At the HSE06+D3(BJ) level, an atomically thin sheet of triclinic AgNb2F12 [#2] (2-layer slab) shows a density of electronic states g(E) within roughly 0.2 eV on either side of the Fermi level of 0.374 states/eV per atom. According to TM, a neutral V_In center in rhombohedral ordered Ag3In0.5Al0.5 [#148] (pure-element reservoirs, 32-atom supercell) (remark: doubtful: it includes the strain energy of another functional's geometry) has a formation energy of 1.9 eV. According to r2SCAN meta-GGA, monoclinic ordered Hf0.75Ti0.25RhSi [#6] has an average nearest-neighbor distance around Ti (CN = 11) of 2.843 Å and an average nearest-neighbor distance around Hf (CN = 11) of 2.873 Å. According to rev-vdW-DF2, a neutral Si interstitial in Sn8GeSi7 [P-4] (32-atom cell, from the pure elements) (remark: doubtful: it includes the strain energy of another functional's geometry) has a formation energy of 2.9 eV.